Computed values

SrCa2As2 [No. 164], under biaxial strain of -1.2% in the (0001) plane by r2SCAN (remark: doubtful: two programs disagree under PBEsol) => birefringence (extraordinary less ordinary index) 0.074
Sc2BiAsO6 [R3m] by PBEsol (remark: doubtful: two programs disagree under PBEsol) => birefringence (extraordinary less ordinary index) -0.094
Ca3PbF8 [Pm-3m] by PBEsol => birefringence (extraordinary less ordinary index) 0.000
γ-copper iodide [No. 216] by PBEsol => birefringence (extraordinary less ordinary index) 0.000
NaInO2 (sodium indate) [No. 194] by r2SCAN (remark: doubtful: two programs disagree under PBEsol) => birefringence (extraordinary less ordinary index) -0.223
BaSnSb2O8 [No. 164] by r2SCAN (remark: doubtful: two programs disagree under PBEsol) => birefringence (extraordinary less ordinary index) -0.042
Sc2YAlN4 [No. 156] by r2SCAN (remark: doubtful: two programs disagree under PBEsol) => birefringence (extraordinary less ordinary index) 0.027
Cu6AsN [Fm-3m] by AM05 => birefringence (extraordinary less ordinary index) 0.000
CaPb3F8 [No. 221] by PBEsol => birefringence (extraordinary less ordinary index) 0.000
HfGeO4 (hafnium germanate) [No. 141] by r2SCAN (remark: doubtful: two programs disagree under PBEsol) => birefringence (extraordinary less ordinary index) 0.104
cubic zinc selenide, at 0.5 GPa by LDA => birefringence (extraordinary less ordinary index) 0.000
Ti4Pd3PtGe4 [No. 215] by PBEsol => birefringence (extraordinary less ordinary index) 0.000
BeAl2SiN4 [I-42m] by PBEsol => birefringence (extraordinary less ordinary index) 0.001
CaMgTi2O6 [No. 146] by PBEsol => birefringence (extraordinary less ordinary index) -0.282
Ga2O3 (gallium(III) oxide) [No. 148], at 9 GPa by r2SCAN (remark: doubtful: two programs disagree under PBEsol) => birefringence (extraordinary less ordinary index) -0.089
ZnTe [F-43m] by PBEsol+U => birefringence (extraordinary less ordinary index) 0.000
Na3ReO4 [I-42m] by r2SCAN (remark: doubtful: two programs disagree under PBEsol) => birefringence (extraordinary less ordinary index) -0.094
Ca2CdSe2F2 [P-4m2] by PBEsol (remark: doubtful: two programs disagree under PBEsol) => birefringence (extraordinary less ordinary index) -0.218
Sr2H3Br [No. 164] by r2SCAN+D3(BJ) (remark: doubtful) => birefringence (extraordinary less ordinary index) -0.075
CaSb2HfO6 [No. 146] by PBEsol (remark: doubtful) => birefringence (extraordinary less ordinary index) -0.093
zinc-blende cadmium sulphide by LDA => birefringence (extraordinary less ordinary index) 0.000 [experiment: CdS (P63mc): size of the birefringence = 0.023 (cadmium yellow pigment)]
SrZnOTe [No. 186] by r2SCAN (remark: doubtful: two programs disagree under PBEsol) => birefringence (extraordinary less ordinary index) -0.306
Mg3HgTe4 [No. 215] by PBEsol => birefringence (extraordinary less ordinary index) 0.000
CaV2PdO8 [No. 147] by PBEsol (remark: doubtful: two programs disagree under PBEsol) => birefringence (extraordinary less ordinary index) -0.322
Ba2AlNbO6 (barium aluminum niobate) [No. 225] by PBEsol => birefringence (extraordinary less ordinary index) 0.000
CaTiN2 [No. 122], at the lattice parameters of CaSnN2 by PBEsol (remark: doubtful: two programs disagree under PBEsol) => birefringence (extraordinary less ordinary index) -0.125
HfTi3Rh4As4 [No. 215] by PBEsol => birefringence (extraordinary less ordinary index) 0.000
GaAsO4 (gallium arsenate) [No. 141] by r2SCAN (remark: doubtful: two programs disagree under PBEsol) => birefringence (extraordinary less ordinary index) 0.140
Mg6Te5S [No. 157] by PBEsol => birefringence (extraordinary less ordinary index) 0.032
Li12SbAs3 [No. 221] by PBEsol => birefringence (extraordinary less ordinary index) 0.000
ScAl2N3 [No. 119] by PBEsol => birefringence (extraordinary less ordinary index) 0.034
Li12Sb3As [No. 221] by PBEsol => birefringence (extraordinary less ordinary index) 0.000